Compound	Space group	Functional	Incompressibility [GPa]	observed
Mg4Co7P6	Im-3m	r2SCAN	163	-
cubic Hg$_7$SnP$_4$Br$_6$	P2$_1$3	r2SCAN+rVV10	45	-
trigonal CaMgAsI	P$\bar{3}$m1	r2SCAN+rVV10	27	-
monoclinic TlS	C2/c	r2SCAN+rVV10	26	TlS (TlSe type (TlS I), I4/mcm): bulk modulus = 29 GPa (polycrystal, 298 K, high-pressure X-ray diffraction)